DFT results

* a free-standing (010) film of 2 cation layers cut from brookite (Pbca) TiO2, indexed on a 9.2 × 5.4 × 5.1 Å cell, bare: r2SCAN+rVV10 (remark: not checked against measurements; the film left that phase as it relaxed, and what it became depends on the search) excess normal force per unit width per face along the 5.12 Å cell edge (positive in tension) 0.90 N/m, surface excess stress per side of the slab, at right angles to the 5.12 Å cell axis (negative if compressive) -3.27 N/m, magnitude of the excess shear stress per face along the 5.12 Å cell edge 0.00 N/m